Computed values

According to r2SCAN, orthorhombic CaCo₃O₆ (#63) (remark: the magnetic order is undecided) has a maximum local magnetic moment of 0.25 μB, a Js of 0.00 T, a magnitude of the spin polarization at the Fermi level of 0.00 % and a ferromagnetic stabilization energy relative to the lowest competing magnetic order of -1 meV per magnetic atom.

According to r2SCAN, rhombohedral La₂WReN₆ (#148) has a total magnetic moment per atom of 0.00 μB per atom.